First-principles data

PBEsol predicts that a 2D sheet of In2TeSe (remark: without LO-TO splitting) has a highest Γ-point phonon frequency of 214 cm-1.
LDA gives AlBN2 in P3m1 (at 2 GPa) a computed E_g (direct) of 5.376 eV.
PBEsol predicts that Al2InScO6 in P-3m1 (+2% uniaxial strain along [11-20], other dimensions held) has a mean nearest-neighbour distance of 1.930 Å, a smallest first-neighbour distance of aluminum of 1.863 Å and a longest Al–X distance (X = first-shell neighbor) of 1.894 Å.
PBE+D3(BJ) predicts that PtHfSe4 in P2/m (-2.4% biaxial strain in the (100) plane) has a longest Pt–X distance (X = first-shell neighbor) of 2.585 Å and a perpendicular strain ε_⊥ along the (100) normal of 2.161 %.